crystal & symmetry & method & result & expt. \\
\hline
CuLaO$_2$ & Pa$\bar{3}$, No. 205 & r²SCAN & ρ 6.55 g/cm^3; cohesive energy (E$_{coh}$) 5.74 eV per atom & - \\
ZrNa$_2$Te$_3$ & C2/m, No. 12 & GGA-PBE & ρ 4.71 g/cm^3; E$_{hull}$ (compound itself excluded from the hull) -18 meV atom⁻¹; cohesive energy (E$_{coh}$) 3.54 eV per atom & - \\
Cd(OH)Cl·H2O & Cm & r2SCAN+rVV10 & ρ 3.64 g/cm^3; cohesive energy (E$_{coh}$) 3.37 eV per atom & - \\
CuK$_5$Sb$_2$ & R$\bar{3}$m, No. 166 & r²SCAN & ρ 2.92 g/cm^3; E$_{hull}$ (compound itself excluded from the hull) 1 meV atom⁻¹; cohesive energy (E$_{coh}$) 2.15 eV per atom & - \\
brezinaite (Cr$_3$S$_4$) & C2/m, No. 12 & r²SCAN & ρ 3.90 g/cm^3; cohesive energy (E$_{coh}$) 4.20 eV per atom; DOS at E$_F$ 0.17 per eV per atom & density = 4.11 g/cm³ (brezinaite) \\
FeLa$_2$LiO$_6$ & R$\bar{3}$, No. 148 & r2SCAN+U & ρ 6.43 g/cm^3; E$_{hull}$ (compound itself excluded from the hull) -29 meV atom⁻¹ & - \\
ZrLu$_2$S$_4$ & Cmmm, No. 65 & r²SCAN & ρ 6.30 g/cm^3; cohesive energy (E$_{coh}$) 5.85 eV per atom; DOS at E$_F$ 0.422 per eV per atom & - \\
Cs4CaSb2 & R-3m & GGA-PBE & ρ 3.06 g/cm^3; E$_{hull}$ (compound itself excluded from the hull) 168 meV atom⁻¹; cohesive energy (E$_{coh}$) 1.86 eV per atom & - \\
UNa$_2$F$_6$ & Immm, No. 71 & r2SCAN+U & ρ 5.30 g/cm^3; E$_{hull}$ (compound itself excluded from the hull) 12 meV atom⁻¹ & density = 5.06 g/cm³ (γ, orthorhombic, X-ray diffraction) \\
NiFeF5 & P-1 & r²SCAN & ρ 4.37 g/cm^3; E$_{hull}$ (compound itself excluded from the hull) 34 meV atom⁻¹; cohesive energy (E$_{coh}$) 4.39 eV per atom & - \\
OsInGa2 & P42/mnm & r²SCAN & ρ 9.62 g/cm^3; E$_{hull}$ (compound itself excluded from the hull) 62 meV atom⁻¹; cohesive energy (E$_{coh}$) 4.21 eV per atom & - \\
FeGeP & Pmn2$_1$, No. 31 & r²SCAN & ρ 6.29 g/cm^3; E$_{hull}$ (compound itself excluded from the hull) 261 meV atom⁻¹; cohesive energy (E$_{coh}$) 4.02 eV per atom; DOS at E$_F$ 0.34 per eV per atom & - \\
CoTl$_3$F$_6$ & R$\bar{3}$m, No. 166 & r2SCAN+U & ρ 6.92 g/cm^3 & - \\
potassium nickel trichloride (KNiCl$_3$) & Pnma, No. 62 & r2SCAN+U & ρ 3.04 g/cm^3; E$_{hull}$ (compound itself excluded from the hull) 38 meV atom⁻¹ & - \\
Hf$_2$Te & C2/m, No. 12 & r2SCAN+rVV10 & ρ 11.29 g/cm^3; E$_{hull}$ (compound itself excluded from the hull) 4 meV atom⁻¹; cohesive energy (E$_{coh}$) 5.88 eV per atom; DOS at E$_F$ 0.44 per eV per atom & - \\
iron tetrafluoride (FeF$_4$) & P4$_2$/mnm, No. 136 & r2SCAN+U+rVV10 & ρ 3.67 g/cm^3; E$_{hull}$ (compound itself excluded from the hull) 68 meV atom⁻¹ & - \\
ThCI & C2/m & r²SCAN & ρ 7.37 g/cm^3; E$_{hull}$ (compound itself excluded from the hull) -100 meV atom⁻¹; cohesive energy (E$_{coh}$) 5.97 eV per atom; DOS at E$_F$ 0.17 per eV per atom & - \\
Ta$_3$C$_2$N & P6$_3$/mmc, No. 194 & r²SCAN & ρ 14.51 g/cm^3; cohesive energy (E$_{coh}$) 8.12 eV per atom; DOS at E$_F$ 0.356 per eV per atom & - \\
ytterbium fluoride (YbF$_3$) & Pnma, No. 62 & r²SCAN & ρ 8.08 g/cm^3; E$_{hull}$ (compound itself excluded from the hull) -538 meV atom⁻¹; cohesive energy (E$_{coh}$) 5.29 eV per atom & density = 8.19 g/cm³ \\
NaCl-type zirconium monophosphide & - & r²SCAN & ρ 5.48 g/cm^3; cohesive energy (E$_{coh}$) 6.05 eV per atom; DOS at E$_F$ 0.454 per eV per atom & density = 5.43 g/cm³ (α, X-ray) \\
ZnFeSiO4 & Imma & r2SCAN+U & ρ 5.14 g/cm^3; E$_{hull}$ (compound itself excluded from the hull) 48 meV atom⁻¹ & - \\
YLaH$_4$Cl$_2$ & Pm, No. 6 & r2SCAN+rVV10 & ρ 3.94 g/cm^3; cohesive energy (E$_{coh}$) 3.95 eV per atom & - \\
TiCu$_3$Se$_3$I & R3m, No. 160 & GGA-PBE & ρ 5.07 g/cm^3; E$_{hull}$ (compound itself excluded from the hull) -13 meV atom⁻¹; cohesive energy (E$_{coh}$) 3.69 eV per atom & - \\
FeMnO$_4$ & I$\bar{4}$, No. 82 & r2SCAN+U & ρ 2.79 g/cm^3; E$_{hull}$ (compound itself excluded from the hull) 299 meV atom⁻¹ & - \\